Simulation summary

Calculations on an N atom (bonded to 2 H and N, and to Al of the surface) of intact adsorbed N2H4 on amorphous Al2O3 bearing 7.2 OH groups per square nanometer (0.90 nm⁻² coverage) with r2SCAN ΔSCF on r2SCAN+rVV10 geometries (remark: not checked against measurements; one small patch, and a learned potential made the glass; the surface is metastable, as it has a lower form) yield a N 1s XPS chemical shift referenced to the N atom bonded to N and 2 H in the free N2H4 molecule of 1.11 eV, an initial-state N 1s binding energy shift with respect to N bound to 2 H and another N in gaseous N2H4 of 2.38 eV and a N 1s BE shift due to final-state effects (ref. N bound to 2 H and N in N2H4 vapour) of -1.27 eV.